DFT results

HSE06 with spin–orbit coupling gives electrons in GeSiO4 [P3121] an absolute Seebeck coefficient S(T = 900 K) at doping level N = 1e+18 cm⁻³ of -542 uV/K, an absolute Seebeck coefficient S(T = 900 K) at doping level N = 1e+19 cm⁻³ of -346 uV/K and an absolute Seebeck coefficient S(T = 900 K) at doping level N = 1e+20 cm⁻³ of -162 uV/K.

r2SCAN with spin–orbit coupling predicts that CB electrons in monoclinic HgPdP₂O₇ [C2/c, no. 15] has an absolute Seebeck coefficient S(T = 900 K) at doping level N = 1e+18 cm⁻³ of -748 uV/K, an absolute Seebeck coefficient S(T = 900 K) at doping level N = 1e+19 cm⁻³ of -550 uV/K, an absolute Seebeck coefficient S(T = 900 K) at doping level N = 1e+20 cm⁻³ of -352 uV/K and an absolute Seebeck coefficient S(T = 900 K) at doping level N = 1e+21 cm⁻³ of -155 uV/K.

HSE06 with spin–orbit coupling predicts that CB electrons in rhombohedral RbZn₂(BO₃)Cl₂ [R32, no. 155] has an absolute Seebeck coefficient S(T = 900 K) at doping level N = 1e+18 cm⁻³ of -543 uV/K, an absolute Seebeck coefficient S(T = 900 K) at doping level N = 1e+19 cm⁻³ of -347 uV/K and an absolute Seebeck coefficient S(T = 900 K) at doping level N = 1e+20 cm⁻³ of -163 uV/K.

HSE06 with spin–orbit coupling gives CB electrons in rhombohedral InGa₄Sb₅ [R3m, no. 160] an absolute Seebeck coefficient S(T = 900 K) at doping level N = 1e+18 cm⁻³ of -229 uV/K, an absolute Seebeck coefficient S(T = 900 K) at doping level N = 1e+19 cm⁻³ of -244 uV/K and an absolute Seebeck coefficient S(T = 900 K) at doping level N = 1e+20 cm⁻³ of -161 uV/K.

HSE06 with spin–orbit coupling gives holes in LiYCu2P2 [P-3m1] an absolute Seebeck coefficient S(T = 900 K) at doping level N = 1e+18 cm⁻³ of -22 uV/K, an absolute Seebeck coefficient S(T = 900 K) at doping level N = 1e+19 cm⁻³ of -20 uV/K, an absolute Seebeck coefficient S(T = 900 K) at doping level N = 1e+20 cm⁻³ of -7 uV/K and an absolute Seebeck coefficient S(T = 900 K) at doping level N = 1e+21 cm⁻³ of 67 uV/K.

r2SCAN with spin–orbit coupling predicts that electrons in NaLaTiO4 [P4/nmm] has an absolute Seebeck coefficient S(T = 900 K) at doping level N = 1e+18 cm⁻³ of -662 uV/K, an absolute Seebeck coefficient S(T = 900 K) at doping level N = 1e+19 cm⁻³ of -464 uV/K, an absolute Seebeck coefficient S(T = 900 K) at doping level N = 1e+20 cm⁻³ of -266 uV/K and an absolute Seebeck coefficient S(T = 900 K) at doping level N = 1e+21 cm⁻³ of -81 uV/K.

HSE06 with spin–orbit coupling gives hole-type charge carriers in hexagonal Hg₃AsS₄Cl [P6₃mc, no. 186] an absolute Seebeck coefficient S(T = 900 K) at doping level N = 1e+18 cm⁻³ of 734 uV/K, an absolute Seebeck coefficient S(T = 900 K) at doping level N = 1e+19 cm⁻³ of 536 uV/K, an absolute Seebeck coefficient S(T = 900 K) at doping level N = 1e+20 cm⁻³ of 337 uV/K and an absolute Seebeck coefficient S(T = 900 K) at doping level N = 1e+21 cm⁻³ of 135 uV/K.

r2SCAN with spin–orbit coupling gives holes in Ba4Te2SeS [P2/m] an absolute Seebeck coefficient S(T = 900 K) at doping level N = 1e+18 cm⁻³ of 657 uV/K, an absolute Seebeck coefficient S(T = 900 K) at doping level N = 1e+19 cm⁻³ of 460 uV/K, an absolute Seebeck coefficient S(T = 900 K) at doping level N = 1e+20 cm⁻³ of 274 uV/K and an absolute Seebeck coefficient S(T = 900 K) at doping level N = 1e+21 cm⁻³ of 130 uV/K.

r2SCAN with spin–orbit coupling predicts that holes in CdAlAsSe [R3m] has an absolute Seebeck coefficient S(T = 900 K) at doping level N = 1e+18 cm⁻³ of 659 uV/K, an absolute Seebeck coefficient S(T = 900 K) at doping level N = 1e+19 cm⁻³ of 462 uV/K, an absolute Seebeck coefficient S(T = 900 K) at doping level N = 1e+20 cm⁻³ of 276 uV/K and an absolute Seebeck coefficient S(T = 900 K) at doping level N = 1e+21 cm⁻³ of 128 uV/K.

HSE06 with spin–orbit coupling predicts that hole-type charge carriers in orthorhombic SrY₂O₄ [Cmcm, no. 63] has an absolute Seebeck coefficient S(T = 900 K) at doping level N = 1e+18 cm⁻³ of 835 uV/K, an absolute Seebeck coefficient S(T = 900 K) at doping level N = 1e+19 cm⁻³ of 636 uV/K, an absolute Seebeck coefficient S(T = 900 K) at doping level N = 1e+20 cm⁻³ of 438 uV/K and an absolute Seebeck coefficient S(T = 900 K) at doping level N = 1e+21 cm⁻³ of 244 uV/K.

r2SCAN with spin–orbit coupling predicts that CB electrons in hexagonal W₂Se₃S [P-6m2, no. 187] (remark: The undoped crystal's own electrons and holes change the coefficient by 10 μV/K or more up to 10¹⁸ per cm³ at 600 K and up to 10¹⁹ at 900 K, and the second set's often at heavier doping and lower temperature too. Those values hang on the gap, and on giving electrons and holes the same relaxation time. r2SCAN usually makes a gap too narrow. HSE06 gives these bands a gap of 0.77 eV) has an absolute Seebeck coefficient S(T = 900 K) at doping level N = 1e+18 cm⁻³ of -117 uV/K, an absolute Seebeck coefficient S(T = 900 K) at doping level N = 1e+19 cm⁻³ of -281 uV/K and an absolute Seebeck coefficient S(T = 900 K) at doping level N = 1e+20 cm⁻³ of -153 uV/K.

HSE06 with spin–orbit coupling predicts that holes in ZnAlBS4 [I-4] has an absolute Seebeck coefficient S(T = 900 K) at doping level N = 1e+18 cm⁻³ of 823 uV/K, an absolute Seebeck coefficient S(T = 900 K) at doping level N = 1e+19 cm⁻³ of 624 uV/K, an absolute Seebeck coefficient S(T = 900 K) at doping level N = 1e+20 cm⁻³ of 426 uV/K and an absolute Seebeck coefficient S(T = 900 K) at doping level N = 1e+21 cm⁻³ of 231 uV/K.

HSE06 with spin–orbit coupling gives holes in ZnBeSi2N4 [I-4] an absolute Seebeck coefficient S(T = 900 K) at doping level N = 1e+18 cm⁻³ of 893 uV/K, an absolute Seebeck coefficient S(T = 900 K) at doping level N = 1e+19 cm⁻³ of 694 uV/K, an absolute Seebeck coefficient S(T = 900 K) at doping level N = 1e+20 cm⁻³ of 496 uV/K and an absolute Seebeck coefficient S(T = 900 K) at doping level N = 1e+21 cm⁻³ of 301 uV/K.

r2SCAN with spin–orbit coupling predicts that CB electrons in orthorhombic Sr₄ZrTi₃O₁₂ [Pmmm, no. 47] has an absolute Seebeck coefficient S(T = 900 K) at doping level N = 1e+18 cm⁻³ of -753 uV/K, an absolute Seebeck coefficient S(T = 900 K) at doping level N = 1e+19 cm⁻³ of -555 uV/K, an absolute Seebeck coefficient S(T = 900 K) at doping level N = 1e+20 cm⁻³ of -357 uV/K and an absolute Seebeck coefficient S(T = 900 K) at doping level N = 1e+21 cm⁻³ of -168 uV/K.

r2SCAN with spin–orbit coupling predicts that hole-type charge carriers in trigonal MgTiTeO₆ [P-31c, no. 163] (remark: The holes are so heavy that they may hop rather than move in bands, which the calculation assumes) has an absolute Seebeck coefficient S(T = 900 K) at doping level N = 1e+18 cm⁻³ of 900 uV/K, an absolute Seebeck coefficient S(T = 900 K) at doping level N = 1e+19 cm⁻³ of 702 uV/K, an absolute Seebeck coefficient S(T = 900 K) at doping level N = 1e+20 cm⁻³ of 503 uV/K and an absolute Seebeck coefficient S(T = 900 K) at doping level N = 1e+21 cm⁻³ of 304 uV/K.

HSE06 with spin–orbit coupling predicts that CB electrons in monoclinic MgSiAsP [Cc, no. 9] has an absolute Seebeck coefficient S(T = 900 K) at doping level N = 1e+18 cm⁻³ of -519 uV/K, an absolute Seebeck coefficient S(T = 900 K) at doping level N = 1e+19 cm⁻³ of -324 uV/K and an absolute Seebeck coefficient S(T = 900 K) at doping level N = 1e+20 cm⁻³ of -164 uV/K.